We ran rSCAN on Zn2SeO (No. 115) (remark: doubtful: it includes the strain energy of another functional's geometry) and found that its mixing energy relative to ZnSe and ZnO in the F-43m structure is 176.1 meV per atom.

When Zn4SeO3 (P-43m) is calculated with PBE, the mixing energy relative to ZnSe and ZnO in the F-43m structure is 132.6 meV per atom.